## NiV2O6 (C2/m), sheet, 1 layer
rev-vdW-DF2 results
E_vac − E_CBM: 5.62 eV

## wurtzite ZnSe (P63mc), (10-10) surface, 13.8 Å film
HSE06@PBE results
E_vac − E_CBM: 3.67 eV
experiment: ZnSe (cubic, F-43m): electron affinity 4.09 eV

## Ba2S3 (I41md), (110) surface, 8.3 Å film
HSE06 hybrid DFT results
E_vac − E_CBM: 1.85 eV

## ordered Ge0.5Si0.5O2(001) slab (P21, No. 4), 14.1 Å slab
HSE06@PBE results
E_vac − E_CBM: 4.68 eV

## diamond (C), (111) slab, H-capped slab of thickness 16.4 Å
DFT (PBEsol) results
E_vac − E_CBM: 0.79 eV

## GeBi2Te4, S substituting for Te (next to 3 Bi) in a sheet, 1 in 16
HSE06@PBE results
remark: doubtful
E_vac − E_CBM: 4.30 eV

## zinc-blende Si0.5Ge0.5(110) slab, H-capped slab of thickness 13.9 Å
r2SCANh results
E_vac − E_CBM: 3.23 eV

## PbO, two-dimensional crystal
HSEsol results
E_vac − E_CBM: 1.82 eV

## BP (P-6m2, No. 187), two-dimensional crystal, 2 ML
DFT-LDA results
remark: doubtful
E_vac − E_CBM: 4.69 eV

## Sc3C2F(11-20) slab (P-3m1, No. 164), 9.9 Å slab
HSE06 hybrid DFT results
E_vac − E_CBM: 2.32 eV

## ZnS(11-20) slab (R3m, No. 160), 5.8 Å slab
DFT (PBE) results
E_vac − E_CBM: 3.57 eV
experiment: ZnS (zincblende, F-43m): electron affinity 3.9 eV

## antifluorite Li2Se(110) slab (Fm-3m, No. 225), 12.8 Å slab
HSE06@PBE results
E_vac − E_CBM: 1.83 eV

## 4H-SiC(10-10) slab (P63mc, No. 186), H-capped slab of thickness 5.3 Å
PBE+D3(BJ) results
E_vac − E_CBM: 1.95 eV

## PtPdBr4, two-dimensional crystal
HSE06 hybrid DFT results
remark: doubtful
E_vac − E_CBM: 4.40 eV

## MoZrLi2O6(11-20) slab (R-3, No. 148), 5.1 Å slab
vdW-DF2 results
E_vac − E_CBM: 3.74 eV

## zinc-blende CdTe (F-43m), (110) surface, 11.5 Å film
DFT (PBEsol) results
E_vac − E_CBM: 3.94 eV
experiment: CdTe (zinc blende, F-43m): electron affinity 4.3 eV